First-principles data

Compound, Symmetry, System, Functional, Remark, Result
low quartz (silicon dioxide), -, "hafnium substitutional on silicon next to a magnesium substitutional on silicon, charge -1, spin 1/2, about C1 symmetry, nucleus: Si with 4 O at 1.61 to 1.62 Å, 3.14 Å from the atom with the most spin", PBEsol on HSE06 geometries, "HSE06, which gave the structure, may spread the hole too far", net spin on the atom (in its Voronoi cell) 0.000 electrons
SrO in the rock-salt structure with Ba occupying 1 of the 16 Sr sites in the cell, -, "stress-free, space group Im-3m, pseudocubic axes a ≤ b ≤ c", DFT-LDA, the same calculation in PBEsol on the r2SCAN+rVV10 structure missed its lab check, optical permittivity along a 3.91; optical permittivity along b 3.91; optical permittivity along c 3.91
"aqueous Ti(OH)3-OTi(OH)3 + HF reaction (Ti–O cleavage, TiO2 cluster model)", -, "6 further explicit waters, etchant at 1 mol/L, a path on which the metal first binds the new group", ωB97M-V/C-PCM//B3LYP-D4, "this method missed its lab check; the metal has fewer neighbors than in many solids, so may react far more easily than its film; the metal may hold too few waters; ωB97M-V's barriers on metals are below measured ones; forms with a further bridge, which can be much lower, were left out", "Gibbs energy barrier at 25 °C (largest rise from the reactants or any minimum reached first) 57.5 kJ/mol; log10 of the Eyring rate per bond in s⁻¹ (25 °C, 1 mol/L of etchant) 2.7"
hafnon (hafnium orthosilicate), -, nitrogen substitutional on oxygen, DD-RSH-CAM, this method missed its lab check on levels, zero phonon line (electron capture at charge 0) 5.09 eV; relaxation energy (electron capture at charge 0) 1.36 eV; mean phonon energy (electron capture at charge 0) 72 meV; lower bound on the Huang Rhys factor (electron capture at charge 0) 18.9; classical barrier to nonradiative capture (electron capture at charge 0) 2.54 eV; emission peak if radiative (electron capture at charge 0) 3.72 eV
antipolar Pbca phase of ZrO2 with In substituted on 6.25% of the cation sites and 1.56% of the O sites vacant for charge compensation, -, "clamped to the polar phase's (111) plane at -2% biaxial strain, in its own lowest orientation, one quasi-random Zr30In2O63 cell", HSE06 on r²SCAN+rVV10 geometries, not checked against measurements, highest filled level relative to the polar Pca21 film's (aligned at the anions) -0.11 eV; lowest empty level relative to the polar Pca21 film's (aligned at the anions) -0.21 eV
vacuum-separated Hf0.5Zr0.5O2 (101) slab containing 8 cation planes and constructed from the non-centrosymmetric orthorhombic structure (space group Pca2_1), -, "polar axis c, Hf and Zr in alternate planes, with 1 × (3 O replaced by 2 N) on each face per 37 Å² cell, faces named by its polarization as cut", r²SCAN+rVV10, "not checked against measurements; the film left that phase as it relaxed, and what it became depends on the search", spacing between cation layers 1 and 2 (counted from the polarization's positive face) 1.474 Å; spacing between cation layers 2 and 3 (counted from the polarization's positive face) 1.939 Å; spacing between cation layers 3 and 4 (counted from the polarization's positive face) 1.929 Å; spacing between cation layers 4 and 5 (counted from the polarization's positive face) 1.930 Å; spacing between cation layers 5 and 6 (counted from the polarization's positive face) 1.934 Å; spacing between cation layers 6 and 7 (counted from the polarization's positive face) 1.935 Å
interstitial H in amorphous In-Sn-Zn oxide (In:Sn:Zn = 3:1:2), -, 145-atom sample no. 6, DD-PBE0, a learned potential made the glass; not checked against measurements, "transition level below conduction band (+1/-1, between each charge's most stable site, counting only the hydride at -1) -0.85 eV; transition level below conduction band (+1/-1, between each charge's most stable site) -0.59 eV"
CH3CH2CH2* → CH3CHCH2* + H* on the Si-terminated Mo5Si3(110) surface, -, -, RPBE//rev-vdW-DF2, not checked against measurements, reaction energy (each species adsorbed separately) -0.41 eV
F-terminated α-Al2O3(0001) (15.3 F/nm²), -, "reaction Al(CH3COO)3* → Al vacancy + Al(CH3COO)3(g) at a top Al atom (originally bonded to 3 O and 3 F), 1.37 nm² cell", HSE06-D3(BJ)//r²SCAN+rVV10, not checked against measurements, desorption energy of the etch product 2.93 eV
"W(110)-(2×1)-O (θ = 1/2, 3-fold hollow sites)", -, "Cl atom (in Cl3Hf; bonded to Hf, and to W of the surface) of the adsorbed product of the step HfCl4 → HfCl3* + Cl*, coverage 0.88 per nm²", r²SCAN on r²SCAN+rVV10 geometries, the product may have lower forms, "Bader charge of Cl (ground state) -0.62 e; Bader charge of Cl (with the core hole, counting its charge) -0.03 e; adsorbate's gain of Bader electrons with the core hole (which overstates the charge transfer) 0.53"
an extra Au atom in fluorosilicate glass (SiOF) with 7% F, -, "charge +1, Fermi level at mid-gap, mean over cells' lowest sites", HSE06 on r²SCAN geometries, not checked against measurements; the glass is a bond-switching model, solution energy (against a free Au atom) -0.14 eV
Cu diffusion along the coincidence interface of Ru(0001) with Si-terminated 3C-SiC(111), -, "matched at 4:3 surface cells, rotated by 30°, SiC strained by 1.4% and 1.4%", RPBE, the same calculation in r2SCAN missed its lab check; an idealized interface, migration barrier of the pair of substitutional Cu and a vacancy on Ru sites (along [2-1-10]) 1.71 eV; migration barrier of the pair of substitutional Cu and a vacancy on Ru sites (along [01-10]) 1.71 eV
clean (111) surface of nickel, -, "band of the symmetric Mo-O stretch of O bonded to Mo and Ni (one mode per cell) at the reacting site after the step MoO2Cl2 → MoO2Cl* + Cl*, 0.8 nm² cell", r²SCAN+rVV10, not checked against measurements; the product may have lower forms, "infrared intensity (per cell, field normal to the surface) 2.1 km/mol"
RuTi, Pm-3m, "Cr migration by the vacancy mechanism, on Ti's site, paired with a vacancy of Ti", DFT (r2SCAN), not checked against measurements, solute-vacancy binding energy (positive if they attract) 0.07 eV
Al3 Ru2, I4/mmm, "vacancy-mediated migration of lithium, on Al's site, paired with a vacancy of Al", DFT (r2SCAN), this method missed its lab check; an upper bound, activation energy of diffusion at a fixed vacancy concentration 0.98 eV
amorphous In-Zn-O with In:Zn = 1:3, -, "H atom (neighbours Zn at 1.63 Å (which has 3 O), Zn at 1.73 Å (4 O); nearest O at 2.56 and 2.58 Å) at two interstitial H from a split H2 (charge 0; as one H on metal and a hydroxyl; the metals nearest to either H are Zn at 1.6 Å, Zn at 1.7 Å, Zn at 2.5 Å, Zn at 2.5 Å and In at 2.7 Å)", DFT (r2SCAN), "such values missed their lab check, which had only other elements; a learned potential made the glass; includes a lasting rearrangement of the glass", quadrupole coupling C_Q of ²H 0.085 MHz; field-gradient asymmetry η 0.03